compound & symmetry & functional & unit-cell parameter a [angstrom] & unit-cell edge length b [angstrom] & lattice parameter c [angstrom] & crystallographic density Dx [g/cm^3] & nearest-neighbor distance averaged over all atoms [angstrom] & lattice angle β of the conventional cell [°] \\
\hline
ZrW₂MoSe₃S₅ & Pm, No. 6 & r2SCAN+D3(BJ) & 5.753 & 3.294 & 12.61 & 6.614 & 2.455 & 90.05 \\